DFT results

Ag2ZrGa (space group Pmma)
functional: r²SCAN
mean atomic volume: 18 Å3/atom

Ag2 Cu1 F6 (space group No. 10)
functional: r²SCAN
mean atomic volume: 14 Å3/atom